Calculated properties

[PBEsol] BaYCuSe3 (space group P21/m): energy of formation = -1.59 eV/atom
[PET-OMat-S (machine-learned potential)] Y4Zn4AlPb (space group P4/m): shear modulus (Hill average) = 32.77 GPa, Young's modulus (Hill average) = 83.59 GPa, highest zone-centre vibration of the computed cell = 219.3 cm⁻¹, energy of mixing from Y2Zn2Pb and Y2Zn2Al in the P4/mbm structure = -7.772 meV/atom, Poisson's ratio (Hill average) = 0.276, longitudinal speed of sound in a polycrystal = 4.117 km/s